Simulation summary

Within BEEF-vdW, tetragonal Al1 Sc2 Y1 in P4mm is found to have a density of electronic states g(E) within roughly 0.2 eV on either side of the Fermi level of 1.230 states/eV per atom and a ⟨vF⟩ of 1.963 10⁵ m/s.
the (1 0 0) orthorhombic Ge1 Pt1 S1 surface in Pca21 (11.7-Å-thick slab) was studied in DFT (PBEsol), where its CBM depth below vacuum equals 4.90 eV.
monoclinic Ga1 Pt2 Si1 in P21/m was studied in r2SCAN+SOC, where its density of electronic states g(E) within roughly 0.4 eV on either side of the Fermi level equals 0.217 states/eV per atom.
Within r2SCAN+D4, a two-dimensional (2D) nanosheet of trigonal Ce1 H2 O6 P2 in P-3m1 (1-layer-thick film) is found to have a CBM depth below vacuum of 5.32 eV.
A sheet of Zr2Sn3S5Se5 in Cm (1 layer) was studied in r2SCAN+D3(BJ), where its valence band maximum below the vacuum level equals 6.34 eV.
tetragonal In3 Sn1 in I4/mmm was studied in optB88-vdW (remark: doubtful: it includes the strain energy of another functional's geometry), where its heat of formation equals 0.05 eV atom⁻¹.
Within BEEF-vdW, cubic Ca6 O8 Ta1 in Fm-3m is found to have a density of electronic states g(E) within roughly 0.4 eV on either side of the Fermi level of 0.325 states/eV per atom.
Within r2SCAN+SOC, a neutral V vacancy (site 2 of 3) in V3WMo4 in P4/mmm (32-atom cell) is found to have a density of electronic states g(E) within roughly 0.4 eV on either side of the Fermi level of 0.725 states/eV per atom.
In experiments on undoped SiO2 (quartz, P3121), the band gap is 9.0 eV (approximate). Pt substituting for Si in alpha-cristobalite SiO2 in P41212 (1 in 8) was studied in HISS, where its calculated maximum gap around the Fermi energy equals 3.375 eV, its calculated energy separation between the highest filled and lowest empty states equals 2.382 eV, its net μ_spin per cell equals 2 μB and its largest single-site spin moment (m_max) equals 0.946 μB.
Within r2SCAN meta-GGA, trigonal Se6 Sn2 Zr1 in P-31m (remark: doubtful: it includes the strain energy of another functional's geometry) is found to have a heat of formation of -0.75 eV atom⁻¹.
Neutral V_Al (site 1 of 2) in tetragonal Al4 Co1 Ir1 Ni2 in I4mm (cell size N_atoms = 32) was studied in HSE12s, where its density of electronic states g(E) within roughly 0.4 eV on either side of the Fermi level equals 0.243 states/eV per atom.
Within vdW-DF-C09, neutral Hf_Al (site 2 of 2) in orthorhombic Al3 Au2 Hf2 Ir1 Zr1 in Amm2 (36-site supercell, all Δμ = 0 relative to the elemental phases) (remark: doubtful: it includes the strain energy of another functional's geometry) is found to have a defect formation energy of 1.16 eV.
Within rVV10, Hf substituting for Sb in Bi2Sb2STe5 in P-1 (1 in 6) is found to have a calculated maximum gap around the Fermi energy of 0.362 eV and a calculated energy separation between the highest filled and lowest empty states of 0.000 eV.
The (001) surface of RbK2H2F in I4/mmm (8.4 Å film) was studied in HLE17, where its valence band maximum below the vacuum level equals 5.23 eV.
A neutral Ge vacancy (next to 3 Ge, 3 Mo, 2 Si and 2 W) in WMoSiGe3 in Cm (36-atom cell, from the pure elements) was studied in rMS-RPBEl (remark: doubtful: it includes the strain energy of another functional's geometry), where its defect formation energy equals 1.97 eV.
A two-dimensional (2D) nanosheet of S1 Sb4 Te5 was studied in HISS, where its valence band maximum below the vacuum level equals 5.23 eV.
the (1 1 0) triclinic Cl6 Hg1 K2 Mn1 surface in P-1 (10.8-Å-thick slab) was studied in HSE06 hybrid DFT (remark: not the ground state; doubtful: the cells may differ in a second way, such as a distortion that only some of them made, so their differences needn't come from the stated change), where its calculated band gap Eg equals 3.44 eV.
Within HISS, the (0 1 0) monoclinic Cd1 Cu2 S3 Se1 Si1 surface in Cm (15.5-Å-thick slab) is found to have a calculated band gap Eg of 2.90 eV.
the (11-20) trigonal C1 Ge2 Si3 surface in P3m1 (7.3-Å-thick slab) was studied in rev-vdW-DF2, where its E_vac − EF equals 4.76 eV.
Within DFT (PBEsol), monoclinic Cr2 Fe1 Mo1 Ta2 in C2/m is found to have a magnetic moment per atom of 0.30 μ_B/atom.
A slab cut parallel to the (100) plane of Au2 Bi1 Pd2 (with a thickness of about 14 Å, orientation given in the ordered crystal's own axes) was studied in HSE12, where its calculated band gap Eg equals 0.00 eV.
Within r2SCAN meta-GGA, neutral V_Sc (site 3 of 3) in monoclinic N1 O5 Sc5 in C2/m (cell size N_atoms = 33) is found to have an average outward displacement of the defect's nearest neighbors of 0.135 angstrom and a maximum displacement of a host atom from its unrelaxed position of 0.250 angstrom.
orthorhombic Ca4 Mg1 S1 Te4 in Immm was studied in r2SCAN meta-GGA, where its θD^el equals 282.3 K.
SrPb2O2Cl2 in C2/m was studied in M06-SX, where its calculated maximum gap around the Fermi energy equals 3.583 eV and its calculated energy separation between the highest filled and lowest empty states equals 3.583 eV.